Calculated properties

When a bilayer of GaSe-type GaInS2 (S-In-Ga-S from the bottom) on ZrS2 sliding from AbC AbbA to AbC BccB stacking (sites labeled bottom to top, uppercase for anions and lowercase for cations, strained to the same lattice parameter) is calculated with DFT-LDA (remark: not checked against measurements), the peak interlayer shear stress (out of AbC AbbA stacking) is 434 MPa.

We ran r2SCAN+rVV10 on a parallel GaSe homobilayer undergoing a sliding-induced stacking transition from AbbA BccB to AbbA CaaC (under 2 GPa of vertical compressive stress, atomic planes lettered upward, capitals mark anions) (remark: not checked against measurements; the shear stress is rough) and found that its peak interlayer shear stress is 586 MPa.